Computed values

When the Ge_Al–Zr_Al pair in wurtzite aluminium nitride in P6_3mc, No. 186 (charge +1, spin 1/2, about Cs symmetry, nucleus: Al with 4 N at 1.85 to 1.90 Å, 3.2 Å from the atom with the most spin, mean of 2 alike) is calculated with HSE06 (remark: this charge is never the stable one), the spin density integrated over the atom's Voronoi cell is 0.005 electrons, the spin-up minus spin-down s occupation in the atom's PAW sphere is 0.001 electrons and the p-projected spin magnetization within the atom's PAW sphere is 0.002 electrons.